{"formula": "Cl_i defect in amorphous In-Ga oxide, cation ratio In:Ga = 1:5", "case": "charge -1, as a chloride ion, with Cl bonded to Ga at 2.51 Å", "xc": "r²SCAN", "remark": "a learned potential made the glass", "maximum harmonic wavenumber ν̃_max of the defect atoms, host held fixed [cm-1]": 208, "QTAIM charge of that Cl atom [e]": -0.72}
{"formula": "interstitial F in amorphous In2O3", "case": "charge -1, as a fluoride ion, with F bonded to In at 2.29 Å, In at 2.29 Å, In at 2.56 Å", "xc": "r²SCAN", "remark": "a learned potential made the glass", "maximum harmonic wavenumber ν̃_max of the defect atoms, host held fixed [cm-1]": 328, "QTAIM charge of that F atom [e]": -0.82}